Simulation summary

Li7O6Ta (R3, No. 146), -0.75% biaxial strain in the (11-20) plane
functional: SCAN+rVV10
calculated smallest direct gap: 5.181 eV